1. the aqueous cleavage of the Si-Si bond of SiH2(OH)-SiH2OH (a cluster model of silicon) by OH⁻, 3 further explicit waters, etchant at 1 mol/L, associative path: ωB97M-V/SMD//B3LYP-D4 (remark: this method missed its lab check) ΔG(separated reactants → reactant complex) at 25 °C -17.4 kJ/mol, Gibbs free energy of the first transition state (Si-O bond formation and H transfer) relative to the separated reactants at 25 °C 21.3 kJ/mol, ΔG of the first intermediate (adduct) vs. separated reactants at 25 °C 9.2 kJ/mol, ΔG(TS2, Si–Si cleavage) vs. separated reactants at 25 °C 25.4 kJ/mol, ΔG(IM2) relative to isolated reactants (bond cleaved, new group on central atom, T = 25 °C) -5.8 kJ/mol, Gibbs free energy of TS3 (H transfer) relative to the separated reactants at 25 °C -0.3 kJ/mol
2. aqueous Ga-N scission with HCl as the etching species (GaCl2(H2O)-NH2 cluster for GaN), microsolvated by 3 additional H2O, c(preassociated etchant) = 1 mol/L, entering ligand first adds to the metal center: ωB97M-V/SMD//B3LYP-D4 (remark: this method missed its lab check; includes the metal's uptake of water; the metal may hold too few waters) ΔG(separated reactants → reactant complex) at 25 °C -6.9 kJ/mol, Gibbs energy of activation Δ‡G for TS1 measured from the isolated reactants (formation of the Ga-Cl bond, 25 °C) 14.6 kJ/mol, relative Gibbs energy ΔG of the intermediate (bond uncleaved, incoming non-water group bound to the metal, 25 °C, separated reactants as zero) -14.2 kJ/mol, G(TS2) − G(separated reactants) for Ga–N bond breaking with H transfer at 25 °C 35.4 kJ/mol, relative Gibbs energy of the post-reaction complex (25 °C, separated reactants as zero) -29.6 kJ/mol
3. cleavage of the Y-O bond in Y(OH)2(H2O)-OSi(OH)3 (a model cluster for Y silicate) by aqueous HF, 3 additional explicit H₂O, etchant at 1 mol L⁻¹, path starting with binding of the new group at the metal center: PBE0-D3(BJ)/SMD//B3LYP-D4 (remark: this method missed its lab check; includes the metal's uptake of water; the metal may hold too few waters; forms with a further bridge, which can be much lower, were left out) ΔG(separated reactants → reactant complex) at 25 °C -65.2 kJ/mol, Gibbs energy of activation Δ‡G for TS1 measured from the isolated reactants (formation of the Y-F bond, 25 °C) -47.6 kJ/mol, ΔG for forming the first intermediate, with the bond unbroken and a new non-water ligand on the metal, from the separate reactants at 25 °C -87.1 kJ/mol, ΔG‡ of TS2 (2 H transfers) measured from the separated reactants at 25 °C -64.1 kJ/mol, G_rel of intermediate 2 after coordination of a new non-water ligand to the metal and before bond cleavage (25 °C, reference: separated reactants) -63.0 kJ/mol, Gibbs free energy of TS3 (Y-O bond cleavage) relative to the separated reactants at 25 °C -50.1 kJ/mol
4. aqueous cleavage of the Zn-O bond of Zn(OH)(H2O)2-OIn(OH)2(H2O) (a cluster model of an oxide of In, Ga, Zn or Sn, such as IGZO or ITO) by water, microsolvated by 3 additional waters, hydrolysis in pure water: ωB97M-V/SMD//B3LYP-D4 (remark: this method missed its lab check; includes the metal's uptake of water; the metal may hold too few waters; forms with a further bridge, which can be much lower, were left out) ΔG(separated reactants → reactant complex) at 25 °C -5.5 kJ/mol, ΔG‡ (Zn–O cleavage, 25 °C, vs. separated reactants) 28.2 kJ/mol, relative Gibbs energy of the post-reaction complex (25 °C, separated reactants as zero) 11.2 kJ/mol
5. aqueous-phase rupture of the Si–O linkage by the OH⁻ ion in zirconium silicate modeled as the cluster Si(OH)3-OZr(OH)3, 3 additional explicit water molecules, 1 M etchant, associative mechanism: ωB97M-V/C-PCM//B3LYP-D4 (remark: this method missed its lab check; includes the metal's uptake of water; the metal may hold too few waters; forms with a further bridge, which can be much lower, were left out) ΔG(separated reactants → reactant complex) at 25 °C -109.2 kJ/mol, Gibbs energy of activation Δ‡G for TS1 measured from the isolated reactants (formation of the Si-O bond, 25 °C) -26.1 kJ/mol, ΔG of the first intermediate (adduct) vs. separated reactants at 25 °C -30.6 kJ/mol, Gibbs free energy of the second intermediate (adduct) relative to the separated reactants at 25 °C -58.8 kJ/mol, Gibbs free energy of TS3 (Si-O bond cleavage) relative to the separated reactants at 25 °C -45.4 kJ/mol, relative Gibbs energy of the post-reaction complex (25 °C, separated reactants as zero) -87.5 kJ/mol
6. aqueous Si-Ge scission with HF as the etching species (SiH(GeH3)2-GeH3 cluster for SiGe), 3 additional explicit water molecules, 1 M etchant, associative mechanism: PBE0-D3(BJ)/SMD//B3LYP-D4 (remark: this method missed its lab check) ΔG(separated reactants → reactant complex) at 25 °C 27.5 kJ/mol, ΔG of the first intermediate (adduct) vs. separated reactants at 25 °C 82.3 kJ/mol, G(TS2) − G(separated reactants) for Si–Ge bond breaking with H transfer at 25 °C 110.5 kJ/mol, ΔG(IM2) relative to isolated reactants (bond cleaved, new group on central atom, T = 25 °C) 102.6 kJ/mol, relative Gibbs energy of the post-reaction complex (25 °C, separated reactants as zero) -4.9 kJ/mol
7. aqueous cleavage of the Si-N bond of Si(NH2)2-NH in the ring Si(NH2)2NH(SiH2NH)2 (a cluster model of silicon nitride) by F⁻, 3 additional explicit water molecules, 1 M etchant, associative mechanism: PBE0-D3(BJ)/SMD//B3LYP-D4 (remark: this method missed its lab check) ΔG(separated reactants → reactant complex) at 25 °C 23.0 kJ/mol, ΔG of the first intermediate (adduct) vs. separated reactants at 25 °C 51.1 kJ/mol, Gibbs free energy change from the isolated reactants to the second transition state (hydrogen transfer) at 25 °C 70.5 kJ/mol, Gibbs free energy of the second intermediate (adduct) relative to the separated reactants at 25 °C 69.1 kJ/mol, G_rel of the 3rd intermediate (adduct, T = 25 °C, zero at isolated reactants) 70.0 kJ/mol, Gibbs free energy of TS3 (Si-N bond cleavage) relative to the separated reactants at 25 °C 78.3 kJ/mol
8. the aqueous cleavage of the Y-O bond of Y(OH)2(H2O)-OY(OH)2(H2O) (a cluster model of Y2O3) by H3PO4, 3 further explicit waters, etchant at 1 mol/L, a path on which the metal first binds the new group: r²SCAN-D4/SMD//B3LYP-D4 (remark: this method missed its lab check; includes the metal's uptake of water; the metal may hold too few waters; forms with a further bridge, which can be much lower, were left out) ΔG(separated reactants → reactant complex) at 25 °C -119.2 kJ/mol, ΔG for forming the first intermediate, with the bond unbroken and a new non-water ligand on the metal, from the separate reactants at 25 °C -142.2 kJ/mol, G_rel of intermediate 2 after coordination of a new non-water ligand to the metal and before bond cleavage (25 °C, reference: separated reactants) -149.4 kJ/mol, Gibbs free energy of TS3 (Y-O bond formation) relative to the separated reactants at 25 °C -134.1 kJ/mol, G(INT3) − G(separated reactants) at 25 °C with the bond intact and a new non-water group bound to the metal -140.6 kJ/mol, G(TS4) − G(separated reactants) for H transfer at 25 °C -140.1 kJ/mol
9. the aqueous cleavage of the Si-Si bond of SiF3-SiH3 (a cluster model of silicon) by F⁻, 3 further explicit waters, etchant at 1 mol/L, associative path: ωB97M-V/SMD//B3LYP-D4 (remark: this method missed its lab check) ΔG(separated reactants → reactant complex) at 25 °C 40.4 kJ/mol, ΔG of the first intermediate (adduct) vs. separated reactants at 25 °C -23.2 kJ/mol, Gibbs energy of the Si–O bond-forming transition state (TS2) at 25 °C measured from the reactants at infinite separation -5.6 kJ/mol, Gibbs free energy of the second intermediate (adduct) relative to the separated reactants at 25 °C -11.5 kJ/mol, Gibbs energy of the third transition state relative to the separated reactants (Si-Si breaks and 2 H transfers, 25 °C) 51.2 kJ/mol, relative Gibbs energy of the post-reaction complex (25 °C, separated reactants as zero) -141.0 kJ/mol
10. the aqueous cleavage of the Si-N bond of Si(OH)3-NH2 (a cluster model of silicon nitride) by OH⁻, 4 further explicit waters, etchant at 1 mol/L, associative path: PBE0-D3(BJ)/SMD//B3LYP-D4 (remark: this method missed its lab check) ΔG(separated reactants → reactant complex) at 25 °C -10.2 kJ/mol, Gibbs free energy of the first transition state (Si-O bond formation and H transfer) relative to the separated reactants at 25 °C 44.5 kJ/mol, ΔG of the first intermediate (adduct) vs. separated reactants at 25 °C 14.4 kJ/mol, Gibbs free energy change from the isolated reactants to the second transition state (hydrogen transfer) at 25 °C 29.7 kJ/mol, Gibbs free energy of the second intermediate (adduct) relative to the separated reactants at 25 °C 0.8 kJ/mol, G_rel of the 3rd intermediate (adduct, T = 25 °C, zero at isolated reactants) -8.3 kJ/mol
11. the aqueous cleavage of the Si-N bond of Si(OH)3-NHSi(OH)3 (a cluster model of silicon nitride) by H3PO4, 3 further explicit waters, etchant at 1 mol/L, associative path: r²SCAN-D4/SMD//B3LYP-D4 (remark: this method missed its lab check) ΔG(separated reactants → reactant complex) at 25 °C 5.0 kJ/mol, Gibbs energy of activation Δ‡G for TS1 measured from the isolated reactants (formation of the Si-O bond, 25 °C) 25.7 kJ/mol, free energy of the adduct intermediate relative to the isolated reactants at 25 °C 4.5 kJ/mol, Gibbs free energy of TS2 (Si–N bond cleavage) relative to the separated reactants at 25 °C 16.8 kJ/mol, relative Gibbs energy of the post-reaction complex (25 °C, separated reactants as zero) -64.1 kJ/mol
12. the aqueous cleavage of the Hf-O bond of Hf(OH)3-OHf(OH)3 (a cluster model of HfO2) by OH⁻, 1 further explicit water, etchant at 1 mol/L, hydrolysis: LC-ωPBE-D3(BJ)/SMD//B3LYP-D4 (remark: this method missed its lab check; includes the metal's uptake of water; the metal may hold too few waters; with so few waters the separated reactants lie too high, so the etchant seems too reactive; forms with a further bridge, which can be much lower, were left out) ΔG(separated reactants → reactant complex) at 25 °C -100.8 kJ/mol, ΔG‡ (Hf–O cleavage, 25 °C, vs. separated reactants) -42.8 kJ/mol, relative Gibbs energy of the post-reaction complex (25 °C, separated reactants as zero) -45.9 kJ/mol
13. the aqueous cleavage of the Si-N bond of Si(NH2)3-N(SiH3)2 (a cluster model of silicon nitride) by HCl, 3 further explicit waters, etchant at 1 mol/L, its parts already together, direct path with no adduct: LC-ωPBE-D3(BJ)/SMD//B3LYP-D4 (remark: this method missed its lab check) ΔG(separated reactants → reactant complex) at 25 °C -29.9 kJ/mol, Gibbs free energy of the transition state (Si–Cl formation, Si–N cleavage) relative to the separated reactants at 25 °C 54.8 kJ/mol, relative Gibbs energy of the post-reaction complex (25 °C, separated reactants as zero) -40.6 kJ/mol
14. water attack on cluster-modeled TiO2 (Ti(OH)2F-OTi(OH)3) with Ti-O bond rupture in aqueous solution, microsolvated by 3 additional waters, hydrolysis in pure water: PBE0-D3(BJ)/SMD//B3LYP-D4 (remark: this method missed its lab check; includes the metal's uptake of water; the metal may hold too few waters; forms with a further bridge, which can be much lower, were left out) ΔG(separated reactants → reactant complex) at 25 °C -5.0 kJ/mol, ΔG‡ (Ti–O cleavage, 25 °C, vs. separated reactants) 35.9 kJ/mol, relative Gibbs energy of the post-reaction complex (25 °C, separated reactants as zero) 22.5 kJ/mol
15. HF-assisted hydrolysis of the Si–N bond in the silicon nitride cluster model Si(NHSiH3)2F-NHSiH3 in aqueous solution, 3 additional explicit water molecules, 1 M etchant, associative mechanism: ωB97M-V/C-PCM//B3LYP-D4 (remark: this method missed its lab check) ΔG(separated reactants → reactant complex) at 25 °C 43.7 kJ/mol, Gibbs energy of activation Δ‡G for TS1 measured from the isolated reactants (formation of the Si-O bond, 25 °C) 58.3 kJ/mol, ΔG of the first intermediate (adduct) vs. separated reactants at 25 °C 55.0 kJ/mol, ΔG‡ of TS2 (2 H transfers) measured from the separated reactants at 25 °C 68.9 kJ/mol, Gibbs free energy of the second intermediate (adduct) relative to the separated reactants at 25 °C 27.1 kJ/mol, G_rel of the 3rd intermediate (adduct, T = 25 °C, zero at isolated reactants) 29.2 kJ/mol
16. the aqueous cleavage of the Si-Si bond of Si(GeH3)(SiH3)(OH)-SiH3 (a cluster model of SiGe) by HF2⁻, 3 further explicit waters, etchant at 1 mol/L, associative path: r²SCAN-D4/SMD//B3LYP-D4 (remark: this method missed its lab check) ΔG(separated reactants → reactant complex) at 25 °C 14.1 kJ/mol, free energy of TS1 with respect to the isolated reactants at 25 °C (Si–F formation with 2 H transfers) 45.3 kJ/mol, ΔG of the first intermediate (adduct) vs. separated reactants at 25 °C 32.5 kJ/mol, ΔG(IM2) relative to isolated reactants (bond cleaved, new group on central atom, T = 25 °C) 59.6 kJ/mol, free energy of the third transition state (2 hydrogen transfers) relative to the isolated reactants at 25 °C 62.7 kJ/mol, relative Gibbs energy of the post-reaction complex (25 °C, separated reactants as zero) -82.3 kJ/mol
17. the aqueous cleavage of the As-O bond of As(OH)2-OAs(OH)2 (a cluster model of the native oxide of a III-V compound of As) by HCl, 3 further explicit waters, etchant at 1 mol/L, its parts already together, direct path with no adduct: ωB97M-V/C-PCM//B3LYP-D4 (remark: this method missed its lab check) ΔG(separated reactants → reactant complex) at 25 °C 25.1 kJ/mol, G(TS) − G(separated reactants) at 25 °C for forming As-Cl, breaking As-O and transferring H 49.1 kJ/mol, relative Gibbs energy of the post-reaction complex (25 °C, separated reactants as zero) 6.3 kJ/mol
18. cleavage of the Hf-O bond in Hf(OH)3-OSi(OH)3 (a model cluster for Hf silicate) by aqueous HCl, microsolvated by 3 additional H2O, c(preassociated etchant) = 1 mol/L, entering ligand first adds to the metal center: PBE0-D3(BJ)/SMD//B3LYP-D4 (remark: this method missed its lab check; includes the metal's uptake of water; the metal may hold too few waters; forms with a further bridge, which can be much lower, were left out) ΔG(separated reactants → reactant complex) at 25 °C -74.0 kJ/mol, Gibbs energy of activation Δ‡G for TS1 measured from the isolated reactants (formation of the Hf-Cl bond, 25 °C) -33.0 kJ/mol, ΔG for forming the first intermediate, with the bond unbroken and a new non-water ligand on the metal, from the separate reactants at 25 °C -63.6 kJ/mol, ΔG‡ of TS2 (2 H transfers) measured from the separated reactants at 25 °C -24.3 kJ/mol, G_rel of intermediate 2 after coordination of a new non-water ligand to the metal and before bond cleavage (25 °C, reference: separated reactants) -28.4 kJ/mol, relative Gibbs energy of the post-reaction complex (25 °C, separated reactants as zero) -42.4 kJ/mol
19. aqueous-phase reaction in which the HO2⁻ anion oxidizes the Si-H bond of a Si(SiH3)(OH)2-H cluster used to model silicon, 3 more waters included explicitly, 1 mol dm⁻³ etchant, oxidation proceeds stepwise: PBE0-D3(BJ)/SMD//B3LYP-D4 (remark: this method missed its lab check) ΔG(separated reactants → reactant complex) at 25 °C -21.4 kJ/mol, Gibbs energy of activation Δ‡G for TS1 measured from the isolated reactants (formation of the Si-O bond, 25 °C) 18.0 kJ/mol, free energy of the adduct intermediate relative to the isolated reactants at 25 °C -3.5 kJ/mol, ΔG‡ of TS2 for H transfer with O–H formation, Si–H cleavage and O–O cleavage at 25 °C, measured from the separated reactants 32.3 kJ/mol, relative Gibbs energy of the post-reaction complex (25 °C, separated reactants as zero) -459.9 kJ/mol
20. cleavage by HF in water of the Si–N bond of a corner SiF-NH unit in the silicon nitride cage cluster Si4(NH)6 with its remaining corners capped by H, 3 additional explicit water molecules, 1 M etchant, associative mechanism: ωB97M-V/SMD//B3LYP-D4 (remark: this method missed its lab check) ΔG(separated reactants → reactant complex) at 25 °C 19.7 kJ/mol, Gibbs energy of activation Δ‡G for TS1 measured from the isolated reactants (formation of the Si-F bond, 25 °C) 31.8 kJ/mol, ΔG of the first intermediate (adduct) vs. separated reactants at 25 °C -50.1 kJ/mol, Gibbs free energy of the second intermediate (adduct) relative to the separated reactants at 25 °C -45.1 kJ/mol, relative Gibbs energy of the post-reaction complex (25 °C, separated reactants as zero) -119.7 kJ/mol
21. the aqueous cleavage of the Si-Cl bond of Si(OSiH3)2(OH)-Cl (a cluster model of SiO2 with leftover Cl) by HF2⁻, 3 further explicit waters, etchant at 1 mol/L, direct path with no adduct: LC-ωPBE-D3(BJ)/SMD//B3LYP-D4 (remark: this method missed its lab check) ΔG(separated reactants → reactant complex) at 25 °C 23.0 kJ/mol, Gibbs free energy of the transition state (Si–F formation, Si–Cl cleavage) relative to the separated reactants at 25 °C 46.3 kJ/mol, relative Gibbs energy of the post-reaction complex (25 °C, separated reactants as zero) -37.2 kJ/mol
22. wet-etch step in which aqueous OH⁻ breaks the Ga-N bond of the GaN cluster model GaCl2(H2O)-NH2, 3 additional explicit water molecules, 1 M etchant, hydrolysis: r²SCAN-D4/SMD//B3LYP-D4 (remark: this method missed its lab check; includes the metal's uptake of water; the metal may hold too few waters) ΔG(separated reactants → reactant complex) at 25 °C -29.9 kJ/mol, ΔG‡ (Ga–N cleavage, 25 °C, vs. separated reactants) -3.2 kJ/mol, relative Gibbs energy of the post-reaction complex (25 °C, separated reactants as zero) -22.3 kJ/mol
23. aqueous cleavage of the Si-Si bond of Si(SiH3)(PH2)(OH)-SiH3 (a cluster model of silicon with phosphorus) by water, neat H₂O, associative path, 3 added explicit H₂O: ωB97M-V/SMD//B3LYP-D4 (remark: this method missed its lab check) ΔG(separated reactants → reactant complex) at 25 °C 16.2 kJ/mol, free energy of the adduct intermediate relative to the isolated reactants at 25 °C 99.2 kJ/mol, ΔG‡ of TS2 for Si–Si scission with 2 H transfers at 25 °C, measured from the separated reactants 108.9 kJ/mol, relative Gibbs energy of the post-reaction complex (25 °C, separated reactants as zero) -79.2 kJ/mol
24. the aqueous cleavage of the Si-O bond of Si(OSi(OH)3)2F-OSi(OH)3 (a cluster model of SiO2) by water (helped by H3PO4), 3 further explicit waters, etchant at 1 mol/L, associative path: LC-ωPBE-D3(BJ)/SMD//B3LYP-D4 (remark: this method missed its lab check) ΔG(separated reactants → reactant complex) at 25 °C 6.5 kJ/mol, ΔG of the first intermediate (adduct) vs. separated reactants at 25 °C 51.1 kJ/mol, Gibbs free energy of the second intermediate (adduct) relative to the separated reactants at 25 °C 64.5 kJ/mol, G_rel of the 3rd intermediate (adduct, T = 25 °C, zero at isolated reactants) 58.3 kJ/mol, ΔG_TS4 relative to the sum of the isolated reactants (Si-O scission, T = 25 °C) 59.6 kJ/mol, relative Gibbs energy of the post-reaction complex (25 °C, separated reactants as zero) 39.3 kJ/mol
25. breaking of the Si–H bond in SiH2F-H by aqueous OH⁻, 3 additional explicit water molecules, 1 M etchant, associative mechanism: DLPNO-CCSD(T)/CBS//B3LYP-D4 plus ωB97M-V/SMD solvation (remark: this method missed its lab check) ΔG(separated reactants → reactant complex) at 25 °C 33.7 kJ/mol, free energy of the adduct intermediate relative to the isolated reactants at 25 °C -17.7 kJ/mol, ΔG(TS2) vs. separated reactants (Si-H breaks, 2 H transfers, 25 °C) 44.0 kJ/mol, relative Gibbs energy of the post-reaction complex (25 °C, separated reactants as zero) -103.6 kJ/mol
26. aqueous cleavage of the Si-O bond of Si(OSiH3)2(CH3)-OSiH3 (a cluster model of a low-k organosilicate) by water (helped by F⁻), 3 additional explicit water molecules, 1 M etchant, associative mechanism: PBE0-D3(BJ)/SMD//B3LYP-D4 (remark: this method missed its lab check) ΔG(separated reactants → reactant complex) at 25 °C 31.2 kJ/mol, Gibbs energy of activation Δ‡G for TS1 measured from the isolated reactants (formation of the Si-O bond, 25 °C) 76.2 kJ/mol, free energy of the adduct intermediate relative to the isolated reactants at 25 °C 70.7 kJ/mol, G(TS2) − G(separated reactants) for Si–O bond breaking with H transfer at 25 °C 108.4 kJ/mol, relative Gibbs energy of the post-reaction complex (25 °C, separated reactants as zero) 21.8 kJ/mol
27. reaction of liquid water with Si(GeH3)3-H (a cluster model of SiGe) that breaks the Si-H bond, neat H₂O, associative path, 3 added explicit H₂O: PBE0-D3(BJ)/SMD//B3LYP-D4 (remark: this method missed its lab check) ΔG(separated reactants → reactant complex) at 25 °C 20.5 kJ/mol, free energy of the adduct intermediate relative to the isolated reactants at 25 °C 112.4 kJ/mol, ΔG(TS2) vs. separated reactants (Si-H breaks, 2 H transfers, 25 °C) 130.5 kJ/mol, relative Gibbs energy of the post-reaction complex (25 °C, separated reactants as zero) -19.6 kJ/mol
28. aqueous cleavage of the Si-O bond of Si(CH2SiH3)(OH)2-OSiH3 (a cluster model of a low-k film or a silane's monolayer) by HF, 3 additional explicit water molecules, 1 M etchant, associative mechanism: ωB97M-V/C-PCM//B3LYP-D4 (remark: this method missed its lab check) ΔG(separated reactants → reactant complex) at 25 °C 24.4 kJ/mol, free energy of TS1 with respect to the isolated reactants at 25 °C (Si–F formation with 2 H transfers) 73.7 kJ/mol, ΔG of the first intermediate (adduct) vs. separated reactants at 25 °C 69.0 kJ/mol, Gibbs free energy of the second intermediate (adduct) relative to the separated reactants at 25 °C 43.3 kJ/mol, relative Gibbs energy of the post-reaction complex (25 °C, separated reactants as zero) 12.3 kJ/mol
29. aqueous cleavage of the Si-O bond of Si(OSiH3)2(CH3)-OSiH3 (a cluster model of a low-k organosilicate) by water (helped by H2PO4⁻), 3 additional explicit water molecules, 1 M etchant, associative mechanism: ωB97M-V/SMD//B3LYP-D4 (remark: this method missed its lab check) ΔG(separated reactants → reactant complex) at 25 °C 26.3 kJ/mol, Gibbs energy of activation Δ‡G for TS1 measured from the isolated reactants (formation of the Si-O bond, 25 °C) 80.2 kJ/mol, ΔG of the first intermediate (adduct) vs. separated reactants at 25 °C 73.5 kJ/mol, Gibbs free energy of the second intermediate (adduct) relative to the separated reactants at 25 °C 81.8 kJ/mol, Gibbs free energy change from the isolated reactants to the third transition state (coupled Si-O cleavage and H transfer) at 25 °C 84.6 kJ/mol, relative Gibbs energy of the post-reaction complex (25 °C, separated reactants as zero) 29.7 kJ/mol
30. the aqueous cleavage of the Si-N bond of SiF3-NHSiH3 (a cluster model of silicon nitride) by HF2⁻, 3 further explicit waters, etchant at 1 mol/L, associative path: ωB97M-V/SMD//B3LYP-D4 (remark: this method missed its lab check) ΔG(separated reactants → reactant complex) at 25 °C 22.6 kJ/mol, ΔG of the first intermediate (adduct) vs. separated reactants at 25 °C -20.7 kJ/mol, Gibbs free energy of the second intermediate (adduct) relative to the separated reactants at 25 °C -7.5 kJ/mol, Gibbs free energy of TS3 (Si-O bond formation) relative to the separated reactants at 25 °C -3.2 kJ/mol, G_rel of the 3rd intermediate (adduct, T = 25 °C, zero at isolated reactants) -54.9 kJ/mol, ΔG(separated reactants → TS4) at 25 °C (H transfer with Si–N bond breaking) -30.6 kJ/mol
31. cleavage of the Ge–H bond in the germanium cluster model GeH(GeH3)2–H by HCl in aqueous solution, 1 M pre-complexed etchant, +3 explicit H2O, direct reaction, no adduct formed: LC-ωPBE-D3(BJ)/SMD//B3LYP-D4 (remark: this method missed its lab check) ΔG(separated reactants → reactant complex) at 25 °C 26.2 kJ/mol, free energy barrier measured from the isolated reactants at 25 °C for forming Ge–Cl and breaking Ge–H with 2 H transfers 119.8 kJ/mol, relative Gibbs energy of the post-reaction complex (25 °C, separated reactants as zero) -2.1 kJ/mol
32. H2PO4⁻-promoted hydrolytic scission of the Si–N bond of the Si3N4 model cluster Si(NHSiH3)2(OH)-NHSiH3 in water, 3 additional explicit water molecules, 1 M etchant, associative mechanism: LC-ωPBE-D3(BJ)/SMD//B3LYP-D4 (remark: this method missed its lab check) ΔG(separated reactants → reactant complex) at 25 °C 15.1 kJ/mol, Gibbs energy of activation Δ‡G for TS1 measured from the isolated reactants (formation of the Si-O bond, 25 °C) 74.9 kJ/mol, ΔG of the first intermediate (adduct) vs. separated reactants at 25 °C 58.2 kJ/mol, Gibbs free energy change from the isolated reactants to the second transition state (hydrogen transfer) at 25 °C 56.6 kJ/mol, Gibbs free energy of the second intermediate (adduct) relative to the separated reactants at 25 °C 34.3 kJ/mol, relative Gibbs energy of the post-reaction complex (25 °C, separated reactants as zero) -8.6 kJ/mol